First-principles data

MgCl2(10-14), reaction Mg* + 2 Cl* + NH3(g) → Mg vacancy + MgCl2(NH3)(g) at a top Mg atom (originally bonded to 5 Cl), 1.56 nm² cell / rev-vdW-DF2//r2SCAN+rVV10 (remark: not checked against measurements) / overall reaction energy per atom removed: 1.87 eV
amorphous GaF3 model, reaction Ga* + 3 F* + 2 Hhfac(g) → Ga vacancy + GaF(hfac)2(g) + 2 HF(g) at a top Ga atom (originally bonded to 5 F), 1.39 nm² supercell / rev-vdW-DF2//r2SCAN+rVV10 (remark: r2SCAN+rVV10 missed its lab check on which materials etch; one site of one small amorphous model) / overall reaction energy per atom removed: 1.67 eV
bulk InF3 crystal (R-3c), etch reaction InF3(s) + 3 HCOOH(g) → In(HCOO)3(g) + 3 HF(g) / HSE06-D3(BJ)//r2SCAN+rVV10 (remark: only r2SCAN+rVV10 has a lab check's verdict) / overall reaction energy per atom removed: 1.94 eV
HfF4 (100) surface, reaction Hf* + 4 F* + 3 C2H6(g) → Hf vacancy + HfF(C2H5)3(g) + 3 HF(g) at a top Hf atom (originally bonded to 6 F), 1.52 nm² supercell / RPBE//r2SCAN+rVV10 (remark: r2SCAN+rVV10 missed its lab check on which materials etch) / overall reaction energy per atom removed: 8.28 eV